At the r²SCAN level, KSc2NbO6 (C2/m) shows a volume of 12.6 Å³/atom.
According to HSE, cubic Ba2RuZnO6 (Fm-3m) (under uniaxial strain of -1% in the [111] direction) (remark: not the ground state) has a volume of 13.0 Å³/atom.
At the r2SCAN+D3(BJ) level, YHBrI (R3m) shows a lowest optical phonon at the zone centre (negative if imaginary) of 87.83 cm⁻¹.
According to HSE, triclinic Ba3SrN4Cl2 (P1) has a volume of 22.8 Å³/atom.
At the DFT-LDA level, cubic MnFePtAl (F-43m) shows an energy of formation of -0.40 eV/atom.
At the HSE level, orthorhombic Rb4HCl3 (Cmmm) (P = 4 GPa) shows a calculated band gap of 5.30 eV.
According to vdW-DF3-opt2, trigonal TiMoSi3C5 (P3m1) has a volume of 11.4 Å³/atom.
Experimentally, AlAs (F-43m) has a formation enthalpy of -27 kcal/mol. According to DFT-LDA, zinc blende aluminium arsenide (F-43m) has an energy of formation of -0.47 eV/atom.
At the rVV10 level, monoclinic MgV2Br6 (C2/m) (fixed MgV2Cl6 cell) shows a largest spin moment on one atom of 2.595 μB.
At the TASK level, RuAl2 (Fddd) (-2% biaxial strain in the (001) plane) (remark: doubtful: the gap is so narrow that the bands may be crossed or inverted) shows a calculated smallest direct gap of 1.532 eV.
According to BEEF-vdW, PdIn6 (P4/mmm) has a density of states within about 0.2 eV of the Fermi level of 0.523 states/eV per atom.
At the GGA-PBEsol level, monoclinic BaAsH (P2_1/m) shows a transverse speed of sound in a polycrystal of 1.950 km/s and an elastic Debye temperature of 220.7 K.